Calculated properties

Q: What does r2SCAN meta-GGA give for Ti₇C₆N (Immm)?
A: The r2SCAN-calculated hydrogen adsorption energy ΔE_H is -0.41 eV.

Q: What does r2SCAN meta-GGA give for the (0001) surface of Ti4Ge2C3 (P-3m1) (slab: large)?
A: The r2SCAN-calculated hydrogen adsorption energy ΔE_H is -0.22 eV.

Q: What does r2SCAN meta-GGA give for the (100) surface of Ni3Ge2Si (P21/c)?
A: The r2SCAN-calculated hydrogen adsorption energy ΔE_H is -0.20 eV, the r2SCAN-calculated oxygen adsorption energy ΔE_O is 0.60 eV and the r2SCAN-calculated ΔΔE_ads(H − O) is -0.80 eV.

Task: estimate the r2SCAN meta-GGA result for the WMo₂GaSi₅ (0 0 1) surface (P1) (slab: large).
Answer: r2SCAN-calculated hydrogen adsorption energy ΔE_H -0.24 eV